actinium thallium selenide (AcTlSe2) (space group No. 166), (10-10) facet, film thickness 13.0 Å; r2SCAN; ionization energy 4.72 eV
HfS2Te2Zr (space group No. 8), sheet, thickness 1 layer; r²SCAN+D3(BJ)-ATM+SOC; ionization energy 5.05 eV
ordered GaP0.6As0.4 (space group No. 44), (100) facet, film thickness 7.8 Å; r2SCAN; ionization energy 5.43 eV
GaF3, (10-10) film, about 7 Å thick, with Cl for the outermost F; PBEsol; ionization energy 8.71 eV
silver copper thallium chloride (AgCuTl2Cl6) (space group No. 139), (100) facet, film thickness 6.9 Å; r2SCAN; ionization energy 6.73 eV
cesium silver chloride (Cs2AgCl7) (space group No. 139), (010) facet, film thickness 15.1 Å; HISS; ionization energy 8.11 eV
Ca2SnO4 (space group Pbam), (100) surface, 14.3 Å film; PBEsol; ionization energy 5.63 eV
vanadium cadmium iodide (VCdI4) (space group No. 12), sheet, number of layers: 2; HSE06+D3; ionization energy 6.29 eV
vanadium tin platinum selenide (VSnPt2Se8) (space group No. 12), sheet, number of layers: 2; BEEF-vdW; ionization energy 5.52 eV
lithium beryllium nitride (LiBeN) (space group No. 14), (001) facet, film thickness 11.8 Å; PBEsol; ionization energy 5.09 eV
ordered GaTe0.5Se0.5, neutral Ga_{Te} center in a sheet, 32-atom supercell; HSE06 (remark: doubtful); ionization energy 5.15 eV
α-sodium monouranate, (100) facet, film thickness 5.7 Å; PBEsol; ionization energy 5.41 eV
ordered Sc0.5Al0.5N, (001) film, ~8 Å thick ({100} of the parent cubic lattice), outermost Sc replaced by In; HLE17; ionization energy 4.19 eV
barium magnesium arsenide (BaMg2As2) (space group No. 139), (100) facet, film thickness 17.2 Å; r2SCAN; ionization energy 3.97 eV
Hf2S3Se (space group P-3m1), sheet, 2 layers; rev-vdW-DF2; ionization energy 6.26 eV
InSiTe3, sheet; vdW-DF3-opt2; ionization energy 5.42 eV